Q: What does rev-vdW-DF2 give for AlI₃ on Al₃Ta(110) with Al termination and an Br precoverage of 7.2 per nm² (slab cell with a surface area of 1.4 nm²) (remark: the surface itself rearranges; the layer rearranges into a lower form than its reference; an adsorbed state may be short-lived; the layer has a lower arrangement that the search missed; may include a further rebuilding of the surface)?
A: The closest I(ads)–Al(surf) contact is 2.84 Å and the longest Al-I bond length in the adsorbate is 2.62 Å.